{"compound": "Mo23Rh4Al3", "space_group": "P4/mmm", "method": "DFT (r2SCAN)", "ρ [g cm⁻³]": 9.84, "formation energy ΔEcp relative to the most competing phases [meV/atom]": 54, "cohesive energy (E_coh) [eV atom⁻¹]": 5.59, "DOS at EF [per eV per atom]": 0.62}
{"compound": "tetragonal Mg4Cd10SiTe16", "space_group": "I-42m, tetragonal", "method": "r2SCAN+rVV10", "ρ [g cm⁻³]": 5.18, "formation energy ΔEcp relative to the most competing phases [meV/atom]": 49, "cohesive energy (E_coh) [eV atom⁻¹]": 2.67}
{"compound": "MnIn31As31S", "space_group": "R3m", "method": "r2SCAN+rVV10", "ρ [g cm⁻³]": 5.55, "formation energy ΔEcp relative to the most competing phases [meV/atom]": 14, "cohesive energy (E_coh) [eV atom⁻¹]": 3.24, "DOS at EF [per eV per atom]": 0.00}
{"compound": "cubic Yb6Cu22Zn", "space_group": "Fm-3m, cubic", "method": "DFT (r2SCAN)", "ρ [g cm⁻³]": 9.53, "cohesive energy (E_coh) [eV atom⁻¹]": 3.59, "DOS at EF [per eV per atom]": 0.552}
{"compound": "monoclinic AlAsS3", "space_group": "C2/m, monoclinic", "method": "r2SCAN+rVV10", "ρ [g cm⁻³]": 3.04, "formation energy ΔEcp relative to the most competing phases [meV/atom]": 51, "cohesive energy (E_coh) [eV atom⁻¹]": 3.86}
{"compound": "orthorhombic Bi2In3O4F7", "space_group": "Aem2, orthorhombic", "method": "r2SCAN+rVV10", "ρ [g cm⁻³]": 7.82, "formation energy ΔEcp relative to the most competing phases [meV/atom]": 54, "cohesive energy (E_coh) [eV atom⁻¹]": 4.24}
{"compound": "Cs5Ba4Ca10Sn5As4", "space_group": "P4mm", "method": "r2SCAN+rVV10", "ρ [g cm⁻³]": 3.83, "formation energy ΔEcp relative to the most competing phases [meV/atom]": 29, "cohesive energy (E_coh) [eV atom⁻¹]": 3.18, "DOS at EF [per eV per atom]": 0.05}
{"compound": "TiAl2", "space_group": "C2/m", "method": "DFT (r2SCAN)", "ρ [g cm⁻³]": 3.58, "cohesive energy (E_coh) [eV atom⁻¹]": 4.40, "DOS at EF [per eV per atom]": 0.386, "lab value": "TiAl2 (I41/amd): density 3.512 g/cm³ (X-ray density)"}
{"compound": "rhombohedral La6C2As5H6", "space_group": "R-3m, rhombohedral", "method": "r2SCAN+D4", "ρ [g cm⁻³]": 5.30, "formation energy ΔEcp relative to the most competing phases [meV/atom]": 121, "DOS at EF [per eV per atom]": 0.16}
{"compound": "monoclinic PbGeS4", "space_group": "P21/c, monoclinic", "method": "DFT (r2SCAN)", "ρ [g cm⁻³]": 3.98, "formation energy ΔEcp relative to the most competing phases [meV/atom]": 94, "cohesive energy (E_coh) [eV atom⁻¹]": 3.45}
{"compound": "monoclinic SrLa15Ni8O32", "space_group": "Cm, monoclinic", "method": "r2SCAN+U", "ρ [g cm⁻³]": 6.90, "formation energy ΔEcp relative to the most competing phases [meV/atom]": 7, "DOS at EF [per eV per atom]": 0.03}
{"compound": "orthorhombic Ag5Ir3Te6", "space_group": "Cmcm, orthorhombic", "method": "DFT (r2SCAN)", "ρ [g cm⁻³]": 10.03, "cohesive energy (E_coh) [eV atom⁻¹]": 3.51, "DOS at EF [per eV per atom]": 0.332}
{"compound": "monoclinic Cu3TiO4", "space_group": "P2/m, monoclinic", "method": "r2SCAN+U", "ρ [g cm⁻³]": 5.45, "formation energy ΔEcp relative to the most competing phases [meV/atom]": 40}
{"compound": "β-Al2TiO5", "space_group": "Cmcm", "method": "DFT (r2SCAN)", "ρ [g cm⁻³]": 3.72, "formation energy ΔEcp relative to the most competing phases [meV/atom]": 23, "cohesive energy (E_coh) [eV atom⁻¹]": 6.55, "lab value": "density 3.7 g/cm³"}
{"compound": "wurtzite ZnS", "space_group": "P63mc", "method": "DFT (r2SCAN)", "ρ [g cm⁻³]": 4.13, "formation energy ΔEcp relative to the most competing phases [meV/atom]": -597, "cohesive energy (E_coh) [eV atom⁻¹]": 3.19, "lab value": "density 4.09 g/cm³ (wurtzite 2H, X-ray density); ZnS (phase not stated): cohesive energy 147 kcal/mol, or 3.19 eV per atom"}
{"compound": "LaY3Hf2Ta2N10", "space_group": "P1", "method": "DFT (r2SCAN)", "ρ [g cm⁻³]": 7.90, "formation energy ΔEcp relative to the most competing phases [meV/atom]": 56, "cohesive energy (E_coh) [eV atom⁻¹]": 6.84}